gas-phase reaction Sn(nPr)Cl3 → SnHCl3 + propene by ωB97M-V//PBE0-D3(BJ) (remark: not checked against measurements) => ΔH‡_298K for a single step 287.2 kJ/mol, one-step Gibbs energy of the transition state relative to the reactants at 298 K and 1 bar 290 kJ/mol, one-step Gibbs energy of the transition state relative to the reactants at 500 K and 1 bar 291 kJ/mol, one-step Gibbs energy of the transition state relative to the reactants at 700 K and 1 bar 290 kJ/mol
the gas-phase reaction SiH3N(C(CH3)(NCH3))(CH3) → SiHN(C(CH3)(NCH3))(CH3) + H2 by rev-vdW-DF2//PBE0-D3(BJ) (remark: the same calculation in ωB97M-V missed its lab check on main-group barriers) => activation enthalpy ΔH‡ at 298 K, one step 200.1 kJ/mol
gas-phase reaction Al(CH3CH(CH2)CH3)2(hfac) → Al(CH3CH(CH2)CH3)(hfac)(CH3) + CH3CHCH2, hfac: hexafluoroacetylacetonate by r2SCAN+rVV10//PBE0-D3(BJ) (remark: the same calculation in ωB97M-V missed its lab check on main-group barriers) => activation enthalpy ΔH‡ at 298 K, one step 203.5 kJ/mol
gas-phase reaction AlH2(EtCp) → AlH2(CH3) + cyclo[C(CH2)CHCHCHCH] by ωB97M-V//PBE0-D3(BJ) (remark: this method missed its lab check on main-group barriers; a bond opens before this saddle, over an unknown barrier) => activation enthalpy ΔH‡ at 298 K, one step 213.7 kJ/mol
gas-phase reaction SiH3OCH(CH2N(CH3)2)(CH3) → CH3N(CH3)CH2C(CH3)O + SiH4 by r2SCAN+rVV10//PBE0-D3(BJ) (remark: the same calculation in ωB97M-V missed its lab check on main-group barriers) => activation enthalpy ΔH‡ at 298 K, one step 235.1 kJ/mol
gas-phase reaction SnH3(OtBu) → SnH2 + tBuOH by ωB97M-V//PBE0-D3(BJ) (remark: not checked against measurements) => ΔH‡_298K for a single step 198.5 kJ/mol, one-step Gibbs energy of the transition state relative to the reactants at 298 K and 1 bar 199 kJ/mol, one-step Gibbs energy of the transition state relative to the reactants at 500 K and 1 bar 199 kJ/mol, one-step Gibbs energy of the transition state relative to the reactants at 700 K and 1 bar 199 kJ/mol
gas-phase reaction TaH(OMe)4 → Ta(OMe)3 + MeOH by PBE0-D3(BJ) (remark: not checked against measurements; the saddle lies below the separated products) => ΔH‡_298K for a single step 229.5 kJ/mol, one-step entropy change on activation at 298 K and 1 bar 8 J/(mol K)
gas-phase protolysis Ir(acac)3 + HCl → Ir(acac)2Cl + Hacac, Hacac: acetylacetone (enol), acac: acetylacetonate by r2SCAN-D4//ωB97X-D3(BJ) (remark: the same calculation in ωB97M-V missed its lab check on activation energies; the saddle lies below the separated products) => activation enthalpy ΔH‡ at 298 K for the singlet pathway from isolated reactants 104.4 kJ/mol